{"formula": "CaGeAs", "sg": "P21/c", "xc": "r2SCAN+rVV10", "density [g/cm³]": 4.30, "energy above competing phases [meV/atom]": 88, "cohesive energy [eV/atom]": 3.89, "states at Fermi level [per eV per atom]": 0.20}
{"formula": "Cu2LiPSe4", "sg": "I-4", "xc": "HSE06+D3", "net magnetic moment [μB per atom]": 0.00}
{"formula": "Al2Cu3Ca", "sg": "Cmmm", "case": "(110) slab", "xc": "RPBE", "remark": "on the CaAl side of (110), next to Al, Ca and Cu", "energy of N2's fragments side by side in RPBE [eV]": -0.49}
{"formula": "Co4HfSi2", "sg": "P42/mnm", "xc": "r2SCAN", "shear modulus [GPa]": 78, "Young's modulus [GPa]": 205}
{"formula": "Hf7PbO16", "sg": "P1", "xc": "r2SCAN", "shear modulus [GPa]": 108, "Young's modulus [GPa]": 273}
{"formula": "Hf2GaN", "sg": "P63/mmc", "case": "dilute O solute", "xc": "r2SCAN", "heat of solution of O on N's site [eV]": -3.87, "heat of solution of O on N's site at saturation [eV]": 1.52, "change of volume by one atom of O on N's site [Å³]": -0.6}
{"formula": "Sc6Ba2Te9", "sg": "P-62m", "xc": "r2SCAN", "remark": "the magnetic order is undecided", "largest atomic moment [μB]": 0.23, "magnetisation [T]": 0.00, "size of the spin polarisation at Fermi level [%]": 0.00, "lead of parallel spins over the best other order [meV per magnetic atom]": 0.0}
{"formula": "Hf2Lu3N4", "sg": "P-3m1", "xc": "r2SCAN", "shear modulus [GPa]": 143, "Young's modulus [GPa]": 343}
{"formula": "Nb3N", "sg": "Pnma", "case": "(102) slab", "xc": "r2SCAN", "surface energy [J/m²]": 2.44}
{"formula": "Pt3Pd2Sr", "sg": "P6/mmm", "xc": "r2SCAN", "net magnetic moment [μB per atom]": 0.00}
{"formula": "WTaHf3Si3N", "sg": "P6322", "case": "(0001) slab", "xc": "r2SCAN", "surface energy [J/m²]": 2.48}
{"formula": "CaNa12O7", "sg": "R-3", "case": "(11-20) slab", "xc": "r2SCAN+rVV10", "semilocal ionisation energy [eV]": 2.90, "semilocal electron affinity [eV]": 0.74}
{"formula": "HfLa26BaAs26", "sg": "Pm-3m", "xc": "r2SCAN+rVV10", "largest atomic moment [μB]": 0.64, "magnetisation [T]": 0.00, "size of the spin polarisation at Fermi level [%]": 0.00, "lead of parallel spins over the best other order [meV per magnetic atom]": -23}
{"formula": "Al3YO6", "sg": "C2/c", "xc": "HSE06", "theoretical least direct gap [eV]": 6.54}
{"formula": "GaFe4Sb", "sg": "P-62m", "xc": "PBEsol", "volume [Å³ per atom]": 14.9}
{"formula": "ReZn16P7N24", "sg": "P1", "xc": "r2SCANh", "theoretical band gap with spin-orbit coupling [eV]": 1.67, "density [g/cm³]": 5.82, "energy above competing phases [meV/atom]": 88}
{"formula": "SbN9", "sg": "P-1", "case": "(110) slab", "xc": "r2SCAN+rVV10", "surface energy [J/m²]": 0.22}
{"formula": "Hf8CaO17", "sg": "R3", "xc": "r2SCAN", "density [g/cm³]": 9.72, "energy above competing phases [meV/atom]": 60, "cohesive energy [eV/atom]": 7.61}
{"formula": "PtGe2O6", "sg": "P42/mnm", "case": "(211) slab", "xc": "r2SCAN", "surface energy [J/m²]": 1.51}
{"formula": "TaNaSe2", "sg": "P63/mmc", "xc": "r2SCAN+rVV10", "density [g/cm³]": 7.55, "cohesive energy [eV/atom]": 4.83}
{"formula": "InZn4AsSe4", "sg": "R3m", "xc": "r2SCAN+rVV10", "net magnetic moment [μB per atom]": 0.00}
{"formula": "Ti9O2N4", "sg": "P-3c1", "case": "(10-12) slab", "xc": "r2SCAN", "surface energy [J/m²]": 2.17}
{"formula": "Nb3BiAg3Na9O16", "sg": "R3m", "xc": "HSE06", "theoretical band gap [eV]": 1.33}
{"formula": "La2O3", "sg": "R-3c", "case": "(01-12) slab", "xc": "r2SCAN", "surface energy [J/m²]": 0.78}